{"compound": "Cl on O's site in amorphous InGaZnO4 of low density (4.75 g/cm³)", "system": "at an O site originally bonded to Ga at 1.83 Å, Zn at 2.00 Å, In at 2.06 Å", "method": "HISS", "remark": "a learned potential made the glass; not checked against measurements; one site in one model; the ion has left its site, so it's more like an interstitial near a neutral vacancy", "(+/-) transition level below the conduction band [eV]": -0.02}